Calculated properties

crystal  space group  theory  result  lab value
BiAgSF₂  Cmcm  DFT-HSE06  calculated direct band gap 3.71 eV; calculated band gap including spin-orbit coupling 2.86 eV; calculated smallest direct gap including spin–orbit coupling (SOC) 3.37 eV  -
PdRb₂PoO₆  P3̄m1  DFT-HSE06  calculated direct band gap 3.18 eV; calculated band gap including spin-orbit coupling 3.22 eV; calculated smallest direct gap including spin–orbit coupling (SOC) 3.22 eV  -
Y₅Lu₃O₁₂  P1  DFT-HSE06  calculated direct band gap 5.58 eV; calculated band gap including spin-orbit coupling 5.53 eV; calculated smallest direct gap including spin–orbit coupling (SOC) 5.56 eV  -
FeSn3Se  Pm-3m  DFT-HSE06  calculated direct band gap 1.37 eV; calculated band gap including spin-orbit coupling 0.81 eV; calculated smallest direct gap including spin–orbit coupling (SOC) 1.39 eV  -
AuRb₅Sb₂  R3̄m  DFT-HSE06  calculated direct band gap 1.68 eV; calculated band gap including spin-orbit coupling 1.33 eV; calculated smallest direct gap including spin–orbit coupling (SOC) 1.51 eV  -
Cu2Ti3W(PO4)6  P1  DFT-HSE06  calculated direct band gap 1.52 eV  -
VCuCaTe₃  P2₁/m  DFT-HSE06  calculated direct band gap 0.53 eV  -
CsMgMnCl6  C2  DFT-HSE06  calculated direct band gap 1.92 eV  -
V₄NiS₈  P1̄  DFT-HSE06  calculated direct band gap 0.92 eV  -
C₄H₁₆In₂N₂Sb₂Se₇  C2/c  DFT-HSE06  calculated direct band gap 3.07 eV; calculated band gap including spin-orbit coupling 2.95 eV; calculated smallest direct gap including spin–orbit coupling (SOC) 3.03 eV  -
MgSn(BO3)2  R-3  GW (G0W0 from r²SCAN)  calculated direct band gap 7.11 eV; spectral weight of the quasiparticle peak at the VBM 0.80; Z factor at the conduction band edge 0.85; calculated band gap including spin-orbit coupling 7.04 eV; calculated smallest direct gap including spin–orbit coupling (SOC) 7.10 eV  -
BaSO₄ (barium sulphate)  P2₁/c  DFT-HSE06  calculated direct band gap 7.89 eV; calculated band gap including spin-orbit coupling 7.86 eV  -
C₂₂H₃₂N₆O₆  P1̄  DFT-HSE06  calculated direct band gap 4.24 eV; calculated band gap including spin-orbit coupling 4.24 eV  -
Ga₄MgO₇  C2/c  DFT-HSE06  calculated direct band gap 4.51 eV; calculated band gap including spin-orbit coupling 4.51 eV  -
K2GaI5  I4mm  r²SCAN+rVV10  calculated direct band gap 1.77 eV; calculated band gap including spin-orbit coupling 1.44 eV  -
Al₂SrAs₂  R3̄m  DFT-HSE06  calculated direct band gap 1.26 eV; calculated band gap including spin-orbit coupling 0.58 eV  -
C₁₂H₃₈CuN₁₆O₁₂  P1̄  DFT-HSE06  calculated direct band gap 3.39 eV  -
TaI₂Cl₂  Immm  DFT-HSE06  calculated direct band gap 2.01 eV; calculated band gap including spin-orbit coupling 1.93 eV; calculated smallest direct gap including spin–orbit coupling (SOC) 1.93 eV  -
Na2UO2(BO3)  Cmcm  DFT-HSE06  calculated direct band gap 3.56 eV  -
GaP₂O₆F  C2/c  DFT-HSE06  calculated direct band gap 7.09 eV; calculated band gap including spin-orbit coupling 6.90 eV  -
Sn₂FeZnO₆  P1  GW (G0W0 from HSE06)  calculated direct band gap 1.59 eV; calculated band gap including spin-orbit coupling 1.60 eV; spectral weight of the quasiparticle peak at the VBM 0.76; Z factor at the conduction band edge 0.84  -
wolframite-type iron orthovanadate  P2/c  DFT-HSE06  calculated direct band gap 3.01 eV  FeVO4 (P-1): optical gap 2.1 eV
RbGeBrF₂  P2₁/m  DFT-HSE06  calculated direct band gap 4.75 eV; calculated band gap including spin-orbit coupling 4.68 eV  -
CuC₃N₇H₄  P1̄  DFT-HSE06  calculated direct band gap 2.62 eV  -